Computed values

amorphous 57Bi$_{2}$O$_{3}$·29.9Al$_{2}$O$_{3}$·13.1GeO$_{2}$ | r2SCAN with HSE06's shift (remark: a learned potential made the glass) | computed band gap energy by the Tauc method 3.48 eV | index of refraction (n) for 633 nm light 2.157
a-Si$_{0.64}$Al$_{0.16}$B$_{0.1}$Ca$_{0.1}$O$_{1.118}$N$_{0.435}$ | r2SCAN with HSE06's shift (remark: a learned potential made the glass) | computed band gap energy by the Tauc method 5.66 eV | index of refraction (n) for 633 nm light 1.698
a-Si$_{0.83}$Al$_{0.1}$Ba$_{0.07}$O$_{0.497}$N$_{0.922}$ | r2SCAN with HSE06's shift (remark: a learned potential made the glass) | computed band gap energy by the Tauc method 4.77 eV | index of refraction (n) for 633 nm light 1.879
amorphous 38.5Al$_{2}$O$_{3}$·33.8SiO$_{2}$·15.4La$_{2}$O$_{3}$·12.3TiO$_{2}$ | a learned potential | density (d) 3.616 g/cm³ | number density (ρ$_{N}$) 74.28 atoms/nm³ | mean cation coordination number 4.879